| crystal | symmetry | system | theory | remark | specific surface energy [J m-2] |
|---|---|---|---|---|---|
| Zr₂PbSi(100) | Pmn2₁, No. 31 | slab thickness = 8.0 Å | DFT (LDA) | doubtful: it includes the strain energy of another functional's geometry | 1.62 |
| PtSn₄(001) | Ccce, No. 68 | slab thickness = 12.8 Å | DFT-PBEsol | - | 0.78 |
| Ga2AlPAs2 | P3m1 | (11-20) surface, 4.0 Å film | PBE+D3(BJ) | doubtful: it includes the strain energy of another functional's geometry | 0.76 |
| Hf₂MnCo(110) | P4/mmm, No. 123 | slab thickness = 6.6 Å | DFT-PBE | doubtful: it includes the strain energy of another functional's geometry | 2.27 |